We ran DFT (LDA) on the (110) surface of BN (space group F-43m) (3.8 Å film) and found that its ionization energy is 6.47 eV. We ran RPBE on NaLaO₂ (space group I4₁/amd) and found that its elastic constant C44 is 36.82 GPa, its Poisson's ratio from the Hill-averaged bulk and shear moduli is 0.311, its speed of sound (longitudinal, polycrystalline) is 5.117 km/s, its vt (polycrystal) is 2.681 km/s and its Debye temperature derived from elastic moduli is 346.1 K. When Pt-site Cu (CuPt) (site 2 of 3) in Pt₃NiAl₆ (space group P3m1) (substituted fraction x = 1/9) is calculated with DFT (PBE), the near-Fermi-level density of states (DOS, window half-width ≈ 0.4 eV) is 0.214 states/eV per atom. We ran DFT (PBEsol) on Pb-site Sb (SbPb) in Ba₂PbHfO₆ (space group Fm-3m) (substituted fraction x = 1/4) and found that its ΔE_sub is -1.22 eV. Experiment gives TiO2 (rutile, P42/mnm) an electron affinity of 4 eV (single crystal, derived from Au barrier height, assuming effective mass 9 m0, Au Schottky barrier). We ran DFT (r2SCAN) on the (010) surface of TiO2 (space group Pnma) (7.5 Å film) and found that its electron affinity is 4.42 eV. We ran DFT (r2SCAN) on CdO (space group F-43m) and found that its unit cell dimension a is 5.094 angstrom. We ran DFT (PBEsol) on the (100) surface of CuInF₄ (space group C2/m) (3.4 Å slab) (remark: doubtful) and found that its vacuum work function is 5.79 eV. When the (10-10) surface of In2AlP3 (space group P-3m1) (6.6 Å film) is calculated with DFT (PBE), the ionization energy is 4.18 eV. When a neutral Ca vacancy (VCa) in C15 CaPt₂ (24-site supercell, μ_Ca at the Ca-rich limit) is calculated with DFT (PBE), the formation energy is 2.28 eV. When Si-site Al (AlSi) (site 4 of 4) in ordered Zr₀.₅Ti₀.₅Si₂ (space group Amm2) (substituted fraction x = 1/20) is calculated with DFT (LDA) (remark: doubtful: the average over energy may be far from the value at the Fermi level itself, and can even change the other way), the near-Fermi-level density of states (DOS, window half-width ≈ 0.4 eV) is 0.266 states/eV per atom. We ran PW91 on In₄AlGaPAs₅ (space group Cm) (remark: doubtful: it includes the strain energy of another functional's geometry) and found that its energy relative to the composition-weighted average of In₄Ga₂PAs₅ and In₄Al₂PAs₅ in their Cm forms is 0.669 meV atom⁻¹. We ran HSE06@PBE on CdZnSeTe (space group R3m) and found that its computed VBM–CBM gap is 1.46 eV. When the (010) surface of ordered Cd₀.₆Zn₀.₄S₀.₄Se₀.₆ (space group Cm) (4.2 Å slab) is calculated with PET-OMAD-S (machine-learned potential), the γ_surf is 0.32 J/m2. When O-site H (HO) (site 1 of 4) in LaYNb₂O₈ (space group C2) (12.5% H doping) is calculated with DFT (PBEsol) (remark: doubtful), the unit-cell edge length b is 11.16 angstrom and the unit-cell edge length c is 5.066 angstrom. When the (10-10) surface of InGaS₃ (space group R32) (7.4 Å slab) is calculated with PBE+D4, the ionization energy is 6.30 eV. When the (110) surface of WMoN (space group P2/m) (4.9 Å film) is calculated with DFT (PBE), the vacuum work function is 4.61 eV.